TiN(111), with a full layer of F in the places of the next N versus amorphous SiO2 with 4.1 OH per nm², initial uptake of tricarbonyl(trimethylenemethane)ruthenium with no inhibitor, precursor partial pressure 10 Pa / transition-state theory on rev-vdW-DF2//r2SCAN+rVV10 (no better than guessing on published processes) (remark: this method missed its lab check on sticking probabilities; first steps on ideal surfaces, not a film's selectivity; one patch of a glass that a learned potential made; the reference surface relaxed to a lower form; the slab has a lower form; this approach missed its lab check on selectivity; uptake on F-covered TiN may be too high) / log10 of the uptake rate on F-covered TiN over that on SiO2 (150 °C) -14.1